crystal	symmetry	case	theory	remark	result
monoclinic HfO2	-	carbon incorporated on the oxygen sublattice, O site (3 × Hf, 2.04–2.14 Å), q = +4	r2SCAN	-	q_Bader(O) for one atom 2.8 Å from the defect center -1.31 e; q_Bader(Hf) for one atom 2.9 Å from the defect center 2.60 e; mean QTAIM charge q(O) of 2 atoms 2.9 Å from the centre of the defect -1.32 e; q_Bader(Hf) for one atom 3.2 Å from the defect center 2.61 e; q_Bader(O) for one atom 3.2 Å from the defect center -1.35 e; q_Bader(O) for one atom 3.6 Å from the defect center -1.33 e
amorphous Al2O3 with 7.2 OH per nm²	-	surface O atom (bonded to H and 2 Al; donating an H bond to O; 3.0 Å below the adsorbate-free surface's top heavy atom) beside reacted F2 (split into 2 × F (on Al)), coverage 0.90 per nm²	r2SCAN on r2SCAN+rVV10 geometries	one small patch, and a learned potential made the glass; the surface is metastable, as it has a lower form; other products may be lower	O Bader charge (ground state) -1.54 e; net Bader charge of the core-ionized oxygen atom, core-hole charge included -0.93 e
alpha-quartz SiO2	P3221	phosphorus incorporated on the silicon sublattice next to zirconium incorporated on the silicon sublattice, charge +1, atom: O with 1 P at 1.51 Å and 1 Zr at 2.03 Å, 1.5 Å from the defect	r2SCAN	-	net Bader charge on O in the ground state -1.46 e; Δq_Bader(O) relative to the pristine bulk 0.16 e